Simulation summary

A C atom (bonded to O and 2 C, and to Si of the surface) of intact adsorbed hexafluoroacetylacetone (enol) on bare Si(100) p(2×2) surface with tilted dimers (at a coverage of 0.85/nm²) was studied in r2SCAN ΔSCF on r2SCAN+rVV10 geometries (remark: its lab check passed, but had no case like this), where its core-level C 1s binding energy (from the vacuum level of the adsorbate-free surface, calibrated to one measured line) equals 291.46 eV. A C atom (bonded to 2 C, and to 3 Mo of the surface; one of 2 alike) of intact adsorbed 3-hexyne on Mo(110) (clean surface) (at a coverage of 0.89/nm²) was studied in RPBE ΔSCF on r2SCAN+rVV10 geometries (remark: its lab check passed, but had no case like this), where its core-level C 1s binding energy (from the Fermi level, calibrated to one measured line) equals 283.90 eV. Within r2SCAN ΔSCF on r2SCAN+rVV10 geometries, a C atom (bonded to 3 C and Hf; one of 2 alike) of intact adsorbed Hf(MeCp)2Me(OMe) on dehydrated amorphous SiO2 with strained, exposed Si sites and 1.4 free OH/nm² (at a coverage of 0.69/nm²) (remark: its lab check passed, but had no case like this; one small patch, and a learned potential made the glass; the surface is metastable, as it has a lower form) is found to have a core-level C 1s binding energy (from the vacuum level of the adsorbate-free surface, calibrated to one measured line) of 289.75 eV. Within HSE06 ΔSCF on r2SCAN+rVV10 geometries, a C atom (bonded to 3 H and Si; C-Si 1.86 Å) of intact adsorbed SiMe3(OMe) on Al2O3(0001) (α phase, clean surface) (at a coverage of 0.73/nm²) (remark: its lab check passed, but had no case like this; at best metastable, as a reacted form is lower) is found to have a core-level C 1s binding energy (from the vacuum level of the adsorbate-free surface, calibrated to one measured line) of 290.22 eV.